First-principles data

compound  space group  case  functional  remark  result
molybdenum phosphide  P-6m2  C bound to the Mo vacancy, C coordination: 3 P + 1 Mo  DFT-r2SCAN  -  nearest C–P separation 1.78 angstrom; nearest C–Mo separation 2.15 angstrom; C–vacancy distance (vacancy on the nearest ideal Mo site) 1.23 angstrom
MoF5 + CH3OH → Mo(CH3O)F4 + HF (gas-phase protonolysis)  -  -  ωB97X-D3(BJ)  -  bond length r(Mo–F) (reactant 1, reacting bond) 1.81 angstrom; Mayer bond index for the Mo-F bond that reacts in the first reactant 0.96; Hirshfeld atomic charge on molybdenum in reactant 1 1.08 e; r(H-O) for the reacting bond of reactant 2 0.96 angstrom; second-reactant Mayer bond order for the H–O bond that undergoes reaction 0.98
the aqueous half-reaction [Cu(NH3)5(H2O)]³⁺ + e⁻ ⇌ [Cu(NH3)5]²⁺ + H2O  -  -  ωB97M-V/C-PCM//B3LYP-D4 with no outer waters and a literature proton hydration energy  the same calculation in ωB97M-V/SMD missed its lab check  standard redox potential (vs. SHE) 2.80 V
initially clean wurtzite ZnO(10-10) surface after adsorption of 3.0 HCl molecules per nm²  -  removal of one surface atom as H2O(g), 1.34 nm² surface cell  rev-vdW-DF2//r2SCAN+rVV10  not checked against measurements; an upper bound  energy of removal at the most favourable site found, using surface ligands where any are needed 2.91 eV
wurtzite gallium nitride  P63mc  defect pair of a cadmium dopant on a gallium site and a cadmium dopant on a gallium site, μ_tot(q = 0) = 2 μB, μ_tot(q = -1) = 1 μB  DFT-HSE06  from an extrapolated curve; such values missed their lab check  Franck–Condon shift dFC in charge state 0, from the geometry of charge state -1 0.22 eV; S (q = 0, from the q = -1 geometry) 4.5
amorphous indium-gallium oxide (3:1 In:Ga)  -  O atom (bonded to 4 In; 3.00 Å from the defect) at an O vacancy (charge 0; the missing O was bonded to 4 In; nearest metals In at 1.7 Å, In at 2.3 Å, In at 2.6 Å, In at 2.7 Å and Ga at 2.9 Å)  DFT-r2SCAN  not checked against measurements; a learned potential made the glass; it may ionize in a larger cell; with the core hole its sign may differ  O 1s binding energy shift in the initial-state approximation, relative to the O mean in the pristine film -0.10 eV; O 1s binding energy shift in the initial-state approximation, relative to the same atom without the defect -0.23 eV
cobalt disilicide  Fm-3m  fluorine interstitial, secondary low-energy site, 2-fold Si coordination of F, distorted Co sublattice, 1.07 Å off the nearest ideal Co site  DFT-r2SCAN  -  nearest F–Si separation 1.80 angstrom
GaMe3 adsorbed on GaAs(100)-(2×2), ending in As-S pairs  -  coverage 0.78 per nm², reacted: split into GaC2H6 (on As and S) and CH3 (on As), 1 Ga-C bond opened  r2SCAN+rVV10  not checked against measurements; other products may be lower  energy change on reactive adsorption of the gas-phase molecule (negative if exothermic) -2.17 eV
yttrium-doped HfO2 in the polar Pca2_1 phase, Y on 6.25% of cation sites with compensating V_O on 1.56% of O sites  -  (001) layer under equibiaxial strain of -1%, one Hf30Y2O63 special quasi-random cell, domain-wall-free polarization reversal through the tetragonal phase  DFT (LDA)  the same calculation in r2SCAN+rVV10 missed its lab check; real films switch at far lower fields  Ec (intrinsic, max. path slope, forward) 13.8 MV/cm; intrinsic coercive field from max. dE/dP along the path, backward switching 11.8 MV/cm
bare TiN (100) substrate  -  surface Ti atom (bonded to 5 N, and to Cl of the adsorbate; level with the adsorbate-free surface's top heavy atom; one of 4 alike) beside the adsorbed product of the step TaCl5 → TaCl4* + Cl*, adsorption density 0.86 nm⁻²  r2SCAN+rVV10  the product may have lower forms  shortest Ti–N bond 2.07 angstrom; largest bonded Ti–N distance 2.19 angstrom; distance from surface Ti to the bonded Cl atom of the adsorbate 2.54 angstrom
Pd in place of one Mo atom 1.4 Å below the Mo(100) surface  -  -  r2SCAN+rVV10 on rescaled rev-vdW-DF2 geometries  the same calculation in rev-vdW-DF2 missed its lab check on pure metals  E_f(Pd_Mo) with respect to solid Pd and Mo 0.79 eV; E_seg (vs. equivalent site 4.6 Å deep, negative when this site is preferred) -0.11 eV
titanium substituted for aluminum at the coincidence interface of IrAl(110) and oxygen-terminated alpha-quartz SiO2(0001)  -  solute coverage 1 atom per 1.27 nm², 10:6 coincidence cell, 0° rotation, SiO2 strained 1.4% and -0.6%  RPBE  the same calculation in r2SCAN missed its lab check; an idealized interface, with no sites tried inside the SiO2; the partner has distorted; the conductor would break within itself first; the fracture surfaces are metastable; the bare oxygen-rich face may have a lower form  ΔW_sep per solute atom (Rice-Wang), solute on the IrAl fracture surface, negative for embrittlement 0.51 eV
reaction Ru(CH2CHCH2)2(cod)* → Ru(CH2CHCH2)(CH2CHCH)(cod)* + H* on Ru(0001) precovered with 7.5 O per nm²  -  1.59 nm² cell, cod: 1,5-cyclooctadiene  RPBE//rev-vdW-DF2  -  ΔETS relative to the clean surface (gas-phase reference for both) 0.37 eV
pristine bixbyite-type In2O3(111)  -  N atom (bonded to 2 C and Si, and to In of the surface) of intact adsorbed SiMe3(NMe2), adsorption density 0.56 nm⁻²  r2SCAN ΔSCF on r2SCAN+rVV10 geometries  not checked against measurements  N 1s core-level shift relative to N bonded to 2 C and one Si in gas-phase SiMe3(NMe2) 0.93 eV; initial-state term of the nitrogen 1s core-level shift (CLS), taking nitrogen bonded to 2 C and Si in an isolated (CH₃)₃SiN(CH₃)₂ molecule as zero 2.46 eV; N 1s final-state shift relative to N bonded to 2 C and Si in gas-phase DMATMS -1.53 eV
zinc-blende InP  F-43m  H on P's site, neutral, H relaxed off the site, like an interstitial beside a vacancy  r2SCAN + T-matrix  not checked against measurements  ν_res, lowest resonant scattering frequency of phonons, sharp or broad, from phase shifts 1.5 THz
F_i in a-In-Ga-Zn-O (In:Ga:Zn = 2:2:1)  -  site where it relaxes to a fluoride ion in charge state -1, F coordinated to two In atoms at 2.18 and 2.32 Å, EF at the CBM, relative to ½F2  HISS  a learned potential made the glass; not checked against measurements; one site in one model  E_f (q = -1) -3.90 eV